Calculated properties

HSE06 with spin-orbit coupling predicts that monoclinic Cd2Zn2TeSe3 (C2) has a HSE06 direct–fundamental gap difference including SOC of 0.00 eV and a HSE06 band gap reduction due to spin-orbit coupling of 0.17 eV.
HSE06 with spin-orbit coupling gives monoclinic CaGe4O9 (C2) a HSE06 direct–fundamental gap difference including SOC of 0.00 eV and a HSE06 band gap reduction due to spin-orbit coupling of 0.00 eV.
HSE06 with spin-orbit coupling gives rhombohedral Ti8O13 (R-3) a HSE06 direct–fundamental gap difference including SOC of 0.10 eV and a HSE06 band gap reduction due to spin-orbit coupling of 0.00 eV.
HSE06 with spin-orbit coupling predicts that orthorhombic Bi2SiO5 (Cmc2_1) has a HSE06 direct–fundamental gap difference including SOC of 0.06 eV and a HSE06 band gap reduction due to spin-orbit coupling of 0.34 eV.
HSE06 with spin-orbit coupling predicts that tetragonal AgIn3As2Te2 (P-4m2) has a HSE06 direct–fundamental gap difference including SOC of 0.00 eV and a HSE06 band gap reduction due to spin-orbit coupling of 0.17 eV.
HSE06 with spin-orbit coupling gives monoclinic Rb4BiSb(IO3)10 (C2) a HSE06 direct–fundamental gap difference including SOC of 0.00 eV and a HSE06 band gap reduction due to spin-orbit coupling of 0.27 eV.
HSE06 with spin-orbit coupling gives orthorhombic GeSe2 (Fdd2) a HSE06 direct–fundamental gap difference including SOC of 0.03 eV and a HSE06 band gap reduction due to spin-orbit coupling of 0.06 eV.
HSE06 with spin-orbit coupling predicts that ScInS3 (Fddd) has a HSE06 direct–fundamental gap difference including SOC of 0.00 eV and a HSE06 band gap reduction due to spin-orbit coupling of 0.00 eV.
HSE06 with spin-orbit coupling predicts that trigonal AuAlS2 (P3m1) has a HSE06 direct–fundamental gap difference including SOC of 0.28 eV and a HSE06 band gap reduction due to spin-orbit coupling of 0.12 eV.
HSE06 with spin-orbit coupling gives monoclinic BiTeSe (C2/m) a HSE06 direct–fundamental gap difference including SOC of 0.05 eV and a HSE06 band gap reduction due to spin-orbit coupling of 0.37 eV.
HSE06 with spin-orbit coupling predicts that tetragonal MgCdSi2P4 (I-42m) has a HSE06 direct–fundamental gap difference including SOC of 0.02 eV and a HSE06 band gap reduction due to spin-orbit coupling of 0.00 eV.
HSE06 with spin-orbit coupling gives In4As3P (P-43m) a HSE06 direct–fundamental gap difference including SOC of 0.00 eV and a HSE06 band gap reduction due to spin-orbit coupling of 0.11 eV.
HSE06 with spin-orbit coupling predicts that orthorhombic InSbSe (Pbam) has a HSE06 direct–fundamental gap difference including SOC of 0.04 eV and a HSE06 band gap reduction due to spin-orbit coupling of 0.04 eV.
HSE06 with spin-orbit coupling predicts that hexagonal KCuSe (P6_3/mmc) has a HSE06 direct–fundamental gap difference including SOC of 0.00 eV and a HSE06 band gap reduction due to spin-orbit coupling of 0.04 eV.
HSE06 with spin-orbit coupling predicts that calcite-type GaBO3 has a HSE06 direct–fundamental gap difference including SOC of 0.00 eV and a HSE06 band gap reduction due to spin-orbit coupling of 0.01 eV.
HSE06 with spin-orbit coupling predicts that rhombohedral ordered Bi2Te1.5S1.5 (R-3m) has a HSE06 direct–fundamental gap difference including SOC of 0.00 eV and a HSE06 band gap reduction due to spin-orbit coupling of 0.78 eV.
HSE06 with spin-orbit coupling gives Cu2CdGeTe2S2 (C2) a HSE06 direct–fundamental gap difference including SOC of 0.00 eV and a HSE06 band gap reduction due to spin-orbit coupling of 0.09 eV.
HSE06 with spin-orbit coupling gives monoclinic LaSbS3 (P2_1/c) a HSE06 direct–fundamental gap difference including SOC of 0.24 eV and a HSE06 band gap reduction due to spin-orbit coupling of 0.02 eV.
HSE06 with spin-orbit coupling predicts that orthorhombic Bi2GeO5 (Cmc2_1) has a HSE06 direct–fundamental gap difference including SOC of 0.16 eV and a HSE06 band gap reduction due to spin-orbit coupling of 0.28 eV.
HSE06 with spin-orbit coupling gives tetragonal SrBe2As2 (I4/mmm) a HSE06 direct–fundamental gap difference including SOC of 0.13 eV and a HSE06 band gap reduction due to spin-orbit coupling of 0.12 eV.
HSE06 with spin-orbit coupling predicts that tetragonal ordered Cd0.25Zn0.75Se (I-42m) has a HSE06 direct–fundamental gap difference including SOC of 0.00 eV and a HSE06 band gap reduction due to spin-orbit coupling of 0.14 eV.
HSE06 with spin-orbit coupling predicts that Ag2In2Se3S (C2) has a HSE06 direct–fundamental gap difference including SOC of 0.00 eV and a HSE06 band gap reduction due to spin-orbit coupling of 0.04 eV.
HSE06 with spin-orbit coupling predicts that wurtzite InAs has a HSE06 direct–fundamental gap difference including SOC of 0.00 eV and a HSE06 band gap reduction due to spin-orbit coupling of 0.12 eV.
HSE06 with spin-orbit coupling predicts that orthorhombic Ba2CdAs2 (Cmc2_1) has a HSE06 direct–fundamental gap difference including SOC of 0.00 eV and a HSE06 band gap reduction due to spin-orbit coupling of 0.05 eV.